First-principles data

r²SCAN run on rhombohedral RuS6Ti3 (space group No. 148) finished: elastic stiffness constant C15 = -3.7 GPa
r²SCAN run on orthorhombic NaNiSe3U (space group No. 63) finished: mean Na Bader volume = 10.3 Å3, mean Ni Bader volume = 14.1 Å3, mean U Bader volume = 20.1 Å3, mean Se Bader volume = 32.7 Å3
r2SCAN+rVV10 run on tetragonal MgMnTe2 (space group No. 115) finished: electron density-of-states effective mass = 3.2 mₑ, electron effective density of states (Nc) at 300 K = 1.5e+20 cm^-3, separation between the lowest conduction band and the next one of the same spin = 0.01 eV, hole mass = 1.9 mₑ, m*_DOS,h = 3.4 mₑ, Nv at 300 K = 1.6e+20 cm^-3
r²SCAN run on monoclinic Ba2Pd2Sn (space group No. 15) finished: real dielectric function ε1(633 nm) = 0.59, ε2 at 633 nm = 14
HSE06 run on trigonal Cr2SbTe6 (space group No. 162) finished: calculated bandgap = 0.00 eV
r²SCAN run on tetragonal As2LaNiRu (space group No. 129) finished: E_f = -0.91 eV/atom
r2SCAN+rVV10 run on monoclinic B12H12Ni (space group No. 15) finished: n(Ni 3d) per atom summed over filled states = 8.4, band center ε_3d − E_VBM of occupied Ni states = -2.45 eV, n(B 2p) per atom summed over filled states = 2.4, band center ε_2p − E_VBM of occupied B states = -3.29 eV, n(H 1s) per atom summed over filled states = 0.9, band center ε_1s − E_VBM of occupied H states = -3.37 eV
r2SCAN+rVV10 run on rhombohedral GePb4S4Te (space group No. 160) finished: NN Ge–S separation = 2.88 angstrom, NN Pb–S separation = 2.88 angstrom, NN Ge–Te separation = 2.90 angstrom